First-principles data

We ran LAK on r²SCAN geometries on an O atom (bonded to 2 Ga and 1 Zn; to 2 Ga and 2 Zn without the defect; 2.22 Å from the defect) at an O vacancy (charge +2; the missing O was bonded to 1 In, 1 Ga and 1 Zn; nearest metals Ga at 2.1 Å, Zn at 2.1 Å, In at 2.5 Å, Ga at 3.0 Å and Zn at 3.4 Å) in amorphous InGaZnO4 (remark: such values missed their lab check; a learned potential made the glass) and found that its ¹⁷O NMR quadrupolar coupling parameter C_Q is 3.90 MHz.